- elementary step CH3CH2I* → C2H5* + I* on CO-covered Rh(111) with 9.9 preadsorbed CO per nm², 1.01 nm² of surface per periodic cell: r2SCAN+rVV10//rev-vdW-DF2 (remark: not checked against measurements; the slab's lower magnetic state isn't used) reaction energy E_rxn, non-interacting separate adsorbates -0.35 eV
- hydrogen transfer from cyclo[C(CH3)(SiH2)CHCHCHCH]* to the Si-terminated ZrSi2(021) surface (axes c < a < b), giving cyclo[C(CH3)(SiH)CHCHCHCH]* + H*: RPBE//rev-vdW-DF2 (remark: not checked against measurements) reaction energy E_rxn, non-interacting separate adsorbates -0.32 eV